Calculated properties

| Compound | lab value | Method | Remark | Result |
|---|---|---|---|---|
| InSb/In0.625Al0.375Sb on In0.625Al0.375Sb(001) | - | HSE06 + spin-orbit coupling | - | conduction band discontinuity ΔE<sub>c</sub> (positive if higher in In<sub>0.625</sub>Al<sub>0.375</sub>Sb) 0.412 eV; valence band discontinuity ΔE<sub>v</sub> (positive if higher in InSb) 0.236 eV; computed band gap of InSb 0.111 eV; computed band gap of In<sub>0.625</sub>Al<sub>0.375</sub>Sb 0.759 eV |
| Al<sub>0.375</sub>Ga<sub>0.625</sub>As<sub>0.9375</sub>P<sub>0.0625</sub>/AlAs heterostructure, (110) orientation, at the in-plane lattice constant of GaAs | - | HSE06 + spin-orbit coupling | - | conduction band discontinuity ΔE<sub>c</sub> (positive if higher in AlAs) -0.224 eV; valence band discontinuity ΔE<sub>v</sub> (positive if higher in Al<sub>0.375</sub>Ga<sub>0.625</sub>As<sub>0.9375</sub>P<sub>0.0625</sub>) 0.338 eV; computed band gap of Al<sub>0.375</sub>Ga<sub>0.625</sub>As<sub>0.9375</sub>P<sub>0.0625</sub> 1.855 eV; computed band gap of AlAs 1.969 eV |
| In0.875Ga0.125As0.4375P0.5625/InP0.3125As0.6875 heterostructure, (110) orientation, at the in-plane lattice constant of InP0.3125As0.6875 | - | HSE06 + spin-orbit coupling | - | conduction band discontinuity ΔE<sub>c</sub> (positive if higher in InP0.3125As0.6875) -0.026 eV; valence band discontinuity ΔE<sub>v</sub> (positive if higher in In<sub>0.875</sub>Ga<sub>0.125</sub>As<sub>0.4375</sub>P<sub>0.5625</sub>) -0.054 eV; computed band gap of In<sub>0.875</sub>Ga<sub>0.125</sub>As<sub>0.4375</sub>P<sub>0.5625</sub> 0.685 eV; computed band gap of InP0.3125As0.6875 0.606 eV |
| CdTe<sub>0.9375</sub>Se<sub>0.0625</sub>/Cd<sub>0.6875</sub>Mg<sub>0.3125</sub>S<sub>0.1875</sub>Te<sub>0.8125</sub> heterostructure, (110) orientation, at the in-plane lattice constant of CdTe | - | HSE06 + spin-orbit coupling | - | conduction band discontinuity ΔE<sub>c</sub> (positive if higher in Cd<sub>0.6875</sub>Mg<sub>0.3125</sub>S<sub>0.1875</sub>Te<sub>0.8125</sub>) 0.035 eV; valence band discontinuity ΔE<sub>v</sub> (positive if higher in CdTe0.9375Se0.0625) 0.214 eV; computed band gap of CdTe0.9375Se0.0625 1.187 eV; computed band gap of Cd<sub>0.6875</sub>Mg<sub>0.3125</sub>S<sub>0.1875</sub>Te<sub>0.8125</sub> 1.436 eV |
| In0.5625Al0.0625Ga0.375As/InP on InP(001) | - | HSE06 + spin-orbit coupling | - | conduction band discontinuity ΔE<sub>c</sub> (positive if higher in InP) 0.272 eV; valence band discontinuity ΔE<sub>v</sub> (positive if higher in In<sub>0.5625</sub>Al<sub>0.0625</sub>Ga<sub>0.375</sub>As) 0.421 eV; computed band gap of In<sub>0.5625</sub>Al<sub>0.0625</sub>Ga<sub>0.375</sub>As 0.691 eV; computed band gap of InP 1.384 eV |
| GaSb/In<sub>0.9375</sub>Al<sub>0.0625</sub>As<sub>0.875</sub>Sb<sub>0.125</sub> heterostructure, (001) orientation, at the in-plane lattice constant of GaSb | - | HSE06 + spin-orbit coupling | - | conduction band discontinuity ΔE<sub>c</sub> (positive if higher in In<sub>0.9375</sub>Al<sub>0.0625</sub>As<sub>0.875</sub>Sb<sub>0.125</sub>) -0.792 eV; valence band discontinuity ΔE<sub>v</sub> (positive if higher in GaSb) 0.453 eV; computed band gap of GaSb 0.589 eV; computed band gap of In<sub>0.9375</sub>Al<sub>0.0625</sub>As<sub>0.875</sub>Sb<sub>0.125</sub> 0.250 eV |
| In0.6875Al0.3125As0.875P0.125/In0.9375Al0.0625As0.25P0.75 on GaSb(001) | - | HSE06 + spin-orbit coupling | - | conduction band discontinuity ΔE<sub>c</sub> (positive if higher in In<sub>0.9375</sub>Al<sub>0.0625</sub>As<sub>0.25</sub>P<sub>0.75</sub>) -0.019 eV; valence band discontinuity ΔE<sub>v</sub> (positive if higher in In<sub>0.6875</sub>Al<sub>0.3125</sub>As<sub>0.875</sub>P<sub>0.125</sub>) 0.098 eV; computed band gap of In<sub>0.6875</sub>Al<sub>0.3125</sub>As<sub>0.875</sub>P<sub>0.125</sub> 0.771 eV; computed band gap of In<sub>0.9375</sub>Al<sub>0.0625</sub>As<sub>0.25</sub>P<sub>0.75</sub> 0.851 eV |
| GaAs0.5P0.5/In0.125Al0.6875Ga0.1875P on GaAs0.5P0.5(110) | - | HSE06 + spin-orbit coupling | - | conduction band discontinuity ΔE<sub>c</sub> (positive if higher in In<sub>0.125</sub>Al<sub>0.6875</sub>Ga<sub>0.1875</sub>P) -0.466 eV; valence band discontinuity ΔE<sub>v</sub> (positive if higher in GaAs<sub>0.5</sub>P<sub>0.5</sub>) 0.653 eV; computed band gap of GaAs<sub>0.5</sub>P<sub>0.5</sub> 2.013 eV; computed band gap of In<sub>0.125</sub>Al<sub>0.6875</sub>Ga<sub>0.1875</sub>P 2.199 eV |
| Al<sub>0.375</sub>Ga<sub>0.625</sub>As<sub>0.875</sub>P<sub>0.125</sub>/AlP heterostructure, (001) orientation, at the in-plane lattice constant of AlP<sub>0.8125</sub>Sb<sub>0.1875</sub> | - | HSE06 + spin-orbit coupling | - | conduction band discontinuity ΔE<sub>c</sub> (positive if higher in AlP) -0.673 eV; valence band discontinuity ΔE<sub>v</sub> (positive if higher in Al<sub>0.375</sub>Ga<sub>0.625</sub>As<sub>0.875</sub>P<sub>0.125</sub>) 0.764 eV; computed band gap of Al<sub>0.375</sub>Ga<sub>0.625</sub>As<sub>0.875</sub>P<sub>0.125</sub> 1.901 eV; computed band gap of AlP 1.992 eV |
| ZnTe<sub>0.9375</sub>S<sub>0.0625</sub>/MgSe heterostructure, (001) orientation, at the in-plane lattice constant of CdSe | - | HSE06 + spin-orbit coupling | - | conduction band discontinuity ΔE<sub>c</sub> (positive if higher in MgSe) -0.121 eV; valence band discontinuity ΔE<sub>v</sub> (positive if higher in ZnTe0.9375S0.0625) 1.625 eV; computed band gap of ZnTe0.9375S0.0625 1.853 eV; computed band gap of MgSe 3.356 eV |
| Cd<sub>0.5625</sub>Hg<sub>0.4375</sub>S/InP heterostructure, (110) orientation, at the in-plane lattice constant of MgS<sub>0.1875</sub>Se<sub>0.8125</sub> | - | HSE06 + spin-orbit coupling | this method failed a lab check: barrier for electrons | conduction band discontinuity ΔE<sub>c</sub> (positive if higher in InP) 0.577 eV |
| Al<sub>0.25</sub>Ga<sub>0.75</sub>As<sub>0.0625</sub>Sb<sub>0.9375</sub>/In<sub>0.3125</sub>Ga<sub>0.6875</sub>As<sub>0.0625</sub>Sb<sub>0.9375</sub> heterostructure, (001) orientation, at the in-plane lattice constant of AlSb | - | HSE06 + spin-orbit coupling | - | conduction band discontinuity ΔE<sub>c</sub> (positive if higher in In<sub>0.3125</sub>Ga<sub>0.6875</sub>As<sub>0.0625</sub>Sb<sub>0.9375</sub>) -0.281 eV; valence band discontinuity ΔE<sub>v</sub> (positive if higher in Al<sub>0.25</sub>Ga<sub>0.75</sub>As<sub>0.0625</sub>Sb<sub>0.9375</sub>) -0.143 eV; computed band gap of Al<sub>0.25</sub>Ga<sub>0.75</sub>As<sub>0.0625</sub>Sb<sub>0.9375</sub> 0.710 eV; computed band gap of In<sub>0.3125</sub>Ga<sub>0.6875</sub>As<sub>0.0625</sub>Sb<sub>0.9375</sub> 0.287 eV |
| β-Al<sub>1.25</sub>In<sub>0.25</sub>Ga<sub>0.5</sub>O<sub>3</sub>/β-Al<sub>0.5</sub>In<sub>0.25</sub>Ga<sub>1.25</sub>O<sub>3</sub> heterostructure, (001) orientation, at the in-plane lattice constant of β-Al<sub>0.75</sub>Ga<sub>1.25</sub>O<sub>3</sub> | - | a dielectric-dependent hybrid + spin-orbit coupling | - | conduction band discontinuity ΔE<sub>c</sub> (positive if higher in β-Al<sub>0.5</sub>In<sub>0.25</sub>Ga<sub>1.25</sub>O<sub>3</sub>) -0.514 eV; computed band gap of β-Al<sub>1.25</sub>In<sub>0.25</sub>Ga<sub>0.5</sub>O<sub>3</sub> 6.040 eV; computed band gap of β-Al<sub>0.5</sub>In<sub>0.25</sub>Ga<sub>1.25</sub>O<sub>3</sub> 5.264 eV |
| InSb<sub>0.8125</sub>As<sub>0.1875</sub>/Al<sub>0.125</sub>In<sub>0.875</sub>Sb heterostructure, (001) orientation, at the in-plane lattice constant of InSb | - | HSE06 + spin-orbit coupling | a layer has next to no gap | conduction band discontinuity ΔE<sub>c</sub> (positive if higher in Al0.125In0.875Sb) 0.355 eV; valence band discontinuity ΔE<sub>v</sub> (positive if higher in InSb0.8125As0.1875) 0.009 eV; computed band gap of InSb0.8125As0.1875 -0.130 eV; computed band gap of Al0.125In0.875Sb 0.234 eV |
| Zn<sub>0.75</sub>Hg<sub>0.25</sub>Se/ZnSe heterostructure, (001) orientation, at the in-plane lattice constant of ZnSe | - | HSE06 + spin-orbit coupling | - | conduction band discontinuity ΔE<sub>c</sub> (positive if higher in ZnSe) 0.608 eV; valence band discontinuity ΔE<sub>v</sub> (positive if higher in Zn0.75Hg0.25Se) 0.257 eV; computed band gap of Zn0.75Hg0.25Se 1.459 eV; computed band gap of ZnSe 2.323 eV |
| Hg0.125Cd0.6875Mg0.1875Te/Hg0.4375Cd0.5625Te on CdTe(001) | - | HSE06 + spin-orbit coupling | - | conduction band discontinuity ΔE<sub>c</sub> (positive if higher in Hg<sub>0.4375</sub>Cd<sub>0.5625</sub>Te) -0.503 eV; valence band discontinuity ΔE<sub>v</sub> (positive if higher in Hg<sub>0.125</sub>Cd<sub>0.6875</sub>Mg<sub>0.1875</sub>Te) -0.269 eV; computed band gap of Hg<sub>0.125</sub>Cd<sub>0.6875</sub>Mg<sub>0.1875</sub>Te 1.288 eV; computed band gap of Hg<sub>0.4375</sub>Cd<sub>0.5625</sub>Te 0.516 eV |
| Ge/Ge<sub>0.6875</sub>Si<sub>0.3125</sub> heterostructure, (110) orientation, at the in-plane lattice constant of Si<sub>0.5</sub>Ge<sub>0.5</sub> | - | HSE06 + spin-orbit coupling | - | conduction band discontinuity ΔE<sub>c</sub> (positive if higher in Ge0.6875Si0.3125) -0.020 eV; valence band discontinuity ΔE<sub>v</sub> (positive if higher in Ge) 0.332 eV; computed band gap of Ge 0.548 eV; computed band gap of Ge0.6875Si0.3125 0.860 eV |
| GaSb/AlSb on AlAs0.25Sb0.75(001) | the interface of GaSb with AlSb: conduction band offset 0.5 eV (in size, superlattice, photoemission), valence band offset 0.4 eV (GaSb's edge is the higher, superlattice) | HSE06 + spin-orbit coupling | - | conduction band discontinuity ΔE<sub>c</sub> (positive if higher in AlSb) 0.242 eV; valence band discontinuity ΔE<sub>v</sub> (positive if higher in GaSb) 0.453 eV; computed band gap of GaSb 0.650 eV; computed band gap of AlSb 1.344 eV |
| GaAs/In0.4375Ga0.5625As on GaAs(001) | - | HSE06 + spin-orbit coupling | - | conduction band discontinuity ΔE<sub>c</sub> (positive if higher in In<sub>0.4375</sub>Ga<sub>0.5625</sub>As) -0.357 eV; valence band discontinuity ΔE<sub>v</sub> (positive if higher in GaAs) -0.163 eV; computed band gap of GaAs 1.304 eV; computed band gap of In<sub>0.4375</sub>Ga<sub>0.5625</sub>As 0.784 eV |
| In0.5Ga0.5P/AlAs on GaAs(001) | - | HSE06 + spin-orbit coupling | - | conduction band discontinuity ΔE<sub>c</sub> (positive if higher in AlAs) -0.053 eV; valence band discontinuity ΔE<sub>v</sub> (positive if higher in In<sub>0.5</sub>Ga<sub>0.5</sub>P) 0.085 eV; computed band gap of In<sub>0.5</sub>Ga<sub>0.5</sub>P 1.940 eV; computed band gap of AlAs 1.971 eV |
| AlSb<sub>0.9375</sub>As<sub>0.0625</sub>/GaSb heterostructure, (001) orientation, at the in-plane lattice constant of GaSb | - | HSE06 + spin-orbit coupling | - | conduction band discontinuity ΔE<sub>c</sub> (positive if higher in GaSb) -0.419 eV; valence band discontinuity ΔE<sub>v</sub> (positive if higher in AlSb0.9375As0.0625) -0.493 eV; computed band gap of AlSb0.9375As0.0625 1.502 eV; computed band gap of GaSb 0.589 eV |
| In0.4375Al0.1875Ga0.375As/In0.5Al0.5As0.9375Sb0.0625 on InP(001) | - | HSE06 + spin-orbit coupling | - | conduction band discontinuity ΔE<sub>c</sub> (positive if higher in In<sub>0.5</sub>Al<sub>0.5</sub>As<sub>0.9375</sub>Sb<sub>0.0625</sub>) 0.277 eV; valence band discontinuity ΔE<sub>v</sub> (positive if higher in In<sub>0.4375</sub>Al<sub>0.1875</sub>Ga<sub>0.375</sub>As) 0.072 eV; computed band gap of In<sub>0.4375</sub>Al<sub>0.1875</sub>Ga<sub>0.375</sub>As 0.918 eV; computed band gap of In<sub>0.5</sub>Al<sub>0.5</sub>As<sub>0.9375</sub>Sb<sub>0.0625</sub> 1.267 eV |
| β-In<sub>0.5</sub>Al<sub>0.5</sub>GaO<sub>3</sub>/β-Ga<sub>2</sub>O<sub>3</sub> heterostructure, (001) orientation, at the in-plane lattice constant of β-Al<sub>1.25</sub>In<sub>0.5</sub>Ga<sub>0.25</sub>O<sub>3</sub> | - | a dielectric-dependent hybrid + spin-orbit coupling | - | conduction band discontinuity ΔE<sub>c</sub> (positive if higher in β-Ga<sub>2</sub>O<sub>3</sub>) 0.019 eV; computed band gap of β-In0.5Al0.5GaO3 4.789 eV; computed band gap of β-Ga<sub>2</sub>O<sub>3</sub> 4.970 eV |
| KTaO<sub>3</sub>/NaNbO<sub>3</sub> heterostructure, (001) orientation, at the in-plane lattice constant of KTaO<sub>3</sub> | - | a dielectric-dependent hybrid + spin-orbit coupling | this method failed a lab check: barrier for electrons | conduction band discontinuity ΔE<sub>c</sub> (positive if higher in NaNbO<sub>3</sub>) -0.386 eV |